Crystal & Space group & Functional & Formation enthalpy [eV per atom] \\
\hline
tetragonal Ce1 Cu2 Si2 & I4/mmm & GGA-PBE & -0.58 \\